LiLaTe₂ (P3m1), constrained to the LiYTe₂ lattice / HSE06 / computed E_g^dir 2.261 eV
K₂SnZn₂Te₄ (C2/m) / r2SCAN / directionally averaged hole effective mass (harmonic mean) 0.528 m_e